The reaction [C4H10O2Si]H* + HfCp(NMe2)3 → [C4H10O2Si]Hf(C5H5)(NMe2)2* + HNMe2 (HfCp(NMe2)3 = (cyclopentadienyl)tris(dimethylamido)hafnium) at a full inhibitor layer of butyltrihydroxysilane (bound by Si(nBu)(OH)3 + H* → SiC4H11O2* + H2O; 2.8 per nm²) on a-SiO2 (4.1 OH/nm²) (1.45 nm² cell, gas at 10 Pa) was studied in transition-state theory on ωB97M-V//r2SCAN+rVV10 (remark: not checked against measurements; from a constrained structure, not a true saddle; one patch of a glass that a learned potential made; the slab has a lower form; the true top may be higher; with estimated vibrations), where its Arrhenius activation energy of the reaction from the adsorbed state (250 °C) equals 0.62 eV, its log10 of the rate constant of the reaction from the adsorbed state in s⁻¹ (250 °C) equals 4.3, its log10 of the reverse rate constant in s⁻¹ (250 °C) equals -0.9 and its log10 of the reaction probability per collision (250 °C) equals -5.0.

Within transition-state theory on rev-vdW-DF2//r2SCAN+rVV10, the reaction HfCl4 → HfCl3* + Cl* at a full inhibitor layer of 1,3-diisopropylimidazol-2-ylidene (bound by IiPr → C9H15N2* + ½ H2; 1.3 per nm²) on clean (110) facet of W (1.48 nm² cell, gas at 10 Pa) (remark: not checked against measurements; with estimated vibrations) is found to have a Arrhenius activation energy of the reaction from the adsorbed state (250 °C) of 0.07 eV, a log10 of the rate constant of the reaction from the adsorbed state in s⁻¹ (250 °C) of 12.5, a log10 of the reverse rate constant in s⁻¹ (250 °C) of 10.5 and a log10 of the forward rate per site in s⁻¹, ignoring the reverse reaction (250 °C) of 4.1.

The reaction [C4H10O3Si]H* + RuO4 → [C4H10O3Si]ORuO2(OH)* at a full inhibitor layer of butyltrihydroxysilane (bound by Si(nBu)(OH)3 + NH2* → SiC4H11O3* + NH3; 3.4 per nm²) on amorphous Si3N4 surface with 4.3 NH2 nm⁻² and 4.3 NH nm⁻² (1.16 nm² cell, gas at 10 Pa) was studied in transition-state theory on r2SCAN+rVV10 (remark: not checked against measurements; its edge-sharing tetrahedra may be unusually reactive; one patch of a glass that a learned potential made; the slab has a lower form; with estimated vibrations), where its Arrhenius activation energy of the reaction from the adsorbed state (250 °C) equals 0.74 eV, its log10 of the prefactor of the reaction from the adsorbed state in s⁻¹ (250 °C) equals 12.0, its log10 of the rate constant of the reaction from the adsorbed state in s⁻¹ (250 °C) equals 4.8, its log10 of the reverse rate constant in s⁻¹ (250 °C) equals -3.4 and its log10 of the reaction probability per collision (250 °C) equals -7.4.

Within transition-state theory on optB88-vdW//r2SCAN+rVV10, the reaction HfCp(NMe2)3 → C11H22HfN3* + H* (by C-H scission; HfCp(NMe2)3 = (cyclopentadienyl)tris(dimethylamido)hafnium) at a full inhibitor layer of methanesulfonic acid (bound by MeSO3H → CH3SO3* + ½ H2; 5.4 per nm²), less one molecule per cell, on bare Cu(111) (1.48 nm² cell, gas at 10 Pa) (remark: not checked against measurements; an unconfirmed saddle; the inhibitors move aside, over an unknown barrier; the reference layer relaxed to a lower form; with estimated vibrations) is found to have a Arrhenius activation energy of the reaction from the adsorbed state (250 °C) of 0.54 eV, a log10 of the rate constant of the reaction from the adsorbed state in s⁻¹ (250 °C) of 7.5, a log10 of the reverse rate constant in s⁻¹ (250 °C) of 3.5 and a log10 of the reaction probability per collision (250 °C) of -2.5.

Within transition-state theory on optB88-vdW//r2SCAN+rVV10, the reaction Ru(EtCp)* + H2 → RuH(EtCp)* + H* (with that H on an atom that held the fragment) on amorphous Al2O3 at a coverage of 7.2 OH/nm² after conversion of one O-H* site to O-Ru(EtCp)* by Ru(EtCp)₂ with release of EtCpH (1.11 nm² cell, gas at 10 Pa) (remark: not checked against measurements; one patch of a glass that a learned potential made; the adsorbed molecule has a nearly broken bond; the slab has a lower form) is found to have a Arrhenius activation energy of the reaction from the adsorbed state (250 °C) of 0.76 eV, a log10 of the rate constant of the reaction from the adsorbed state in s⁻¹ (250 °C) of 5.7 and a log10 of the forward rate per site in s⁻¹, ignoring the reverse reaction (250 °C) of -4.7.

Within transition-state theory on rev-vdW-DF2//r2SCAN+rVV10, the reaction [C4H6O]H* + RuO4 → [C4H6O]ORuO2(OH)* at a full inhibitor layer of butanal (bound by butanal → C4H7O* + ½ H2; 3.8 per nm²) on bare Ru(0001) (1.57 nm² cell, gas at 10 Pa) (remark: not checked against measurements; its electronic state is in doubt; the adsorbed precursor is ionized, so this holds only at about one per cell; with estimated vibrations) is found to have a Arrhenius activation energy of the reaction from the adsorbed state (250 °C) of 0.54 eV and a log10 of the rate constant of the reaction from the adsorbed state in s⁻¹ (250 °C) of 6.2.

The reaction O-H* + Hf(NMe2)4 → O-Hf(NMe2)3* + HNMe2 (Hf(NMe2)4 = tetrakis(dimethylamido)hafnium) at a full inhibitor layer of (dimethylamino)trimethylsilane (bound by SiMe3(NMe2) + H* → SiC3H9* + C2H7N; 2.5 per nm²) on a-HfO2 (6.7 OH/nm²) (1.19 nm² cell, gas at 10 Pa) was studied in transition-state theory on HSE06-D3(BJ)//r2SCAN+rVV10 (remark: not checked against measurements; one patch of a glass that a learned potential made; the top may be a constrained point on the way into the layer; with estimated vibrations), where its Arrhenius activation energy of the reaction from the adsorbed state (250 °C) equals 1.68 eV, its log10 of the rate constant of the reaction from the adsorbed state in s⁻¹ (250 °C) equals -6.3 and its log10 of the reaction probability per collision (250 °C) equals -16.3.